First-principles data

| Crystal | Symmetry | Case | Theory | Remark | Maximum local spin moment [μ_B] |
|---|---|---|---|---|---|
| Ti5FeN6 | C2/m | (010) surface, 8.9 Å film | HSE12s | not the ground state | 3.657 |